Si hopping along Si²⁺-O-Si³⁺ at a Si(001)/SiO2 interface, model A (across 18: Si-O-Si 144°) at +3.5% strain by PET-MAD (a learned potential) => net energy change on hopping 0.164 eV, migration barrier E<sub>m</sub> 0.197 eV